First-principles data

When tetragonal KCo$_2$Se$_2$ (I4/mmm) is calculated with DFT-r2SCAN, the volume is 21 A^3/atom.
When monoclinic Cu$_2$Ga$_2$Te$_3$Se (C2) is calculated with r²SCAN+rVV10 and r²SCAN (remark: signs depend on the cell's orientation), the piezo coefficient d34 is -1.2 pC/N and the piezo coefficient d36 is -1.3 pC/N.
We ran r²SCAN+rVV10 on monoclinic CoV$_2$S$_6$ (C2/m) (at 600 kelvin) (remark: metallic, and in good metals electrons carry most of the heat; the lattice part leaves out scattering by electrons, so may be too high) and found that its lattice component of thermal conductivity (κ$_l$) is 8.6 W/m-K, its monoisotopic lattice thermal conductivity is 8.6 W/m-K, its phonon thermal conductivity for a grain size of 100 nm is 5.9 W/m-K, its thermal diffusivity due to phonons is 3.7 mm²/s, its constant-volume heat capacity is 2.33 MJ/(m³ K) and its mode-heat-capacity-weighted average anharmonic linewidth as a percentage of frequency is 1.9.
We ran DFT-r2SCAN on orthorhombic K$_2$Ag$_2$GeS$_4$ (Fddd) and found that its frequency of the highest phonon mode is 397 cm-1, its average phonon frequency is 164 cm-1, its Θ$_D$ from the first moment of the phonon DOS is 315 K, its width of the widest forbidden frequency range between phonon bands is 19 cm-1, its phonon zero-point energy E$_{ZP}$ is 30.5 meV atom⁻¹ and its c$_v$ at 298 K is 0.422 J g⁻¹ K⁻¹.
We ran DFT-r2SCAN on trigonal GeSiO$_4$ (P3$_1$21) (at 300 kelvin) and found that its phonon thermal conductivity along the a axis is 4.4 W/m-K, its LTC along the b-axis is 4.4 W/m-K and its c-axis lattice thermal conductivity is 9.1 W/m-K.
We ran HSE06 + SOC on electrons in monoclinic indium(III) chloride (InCl$_3$) (C2/m) and found that its Seebeck coefficient S at T = 600 K and doping concentration 1e+18 cm⁻³ is -500 uV/K, its Seebeck coefficient S at T = 600 K and doping concentration 1e+19 cm⁻³ is -305 uV/K, its Seebeck coefficient S at T = 600 K and doping concentration 1e+20 cm⁻³ is -133 uV/K and its Seebeck coefficient S at T = 600 K and doping concentration 1e+21 cm⁻³ is -66 uV/K.
When SrMg5Bi4 (P-3m1) is calculated with HSE06 + SOC, the intrinsic carrier concentration at room temperature is 6.9e+18 cm⁻³, the intrinsic carrier concentration at 600 K is 2.7e+19 cm⁻³ and the intrinsic carrier concentration at 900 K is 5.5e+19 cm⁻³.
When tetragonal MgCd$_4$O$_5$ (I$\bar{4}$) is calculated with HSE06 + SOC, the Seebeck tensor component S$_{aa}$ at 900 K without doping is -742 uV/K and the undoped thermopower at 900 K with ∇T along c is -721 uV/K.